Simulation summary

With RPBE//rev-vdW-DF2, we obtain for the reaction Zr(N(CH3)2)2* → Zr(N(CH3)2)* + N(CH3)2* on Al-terminated D023-ZrAl3(110) (remark: a much lower path may exist; no saddle was found on the path) an energy of the proposed path's top above the adsorbed reactant of 1.06 eV.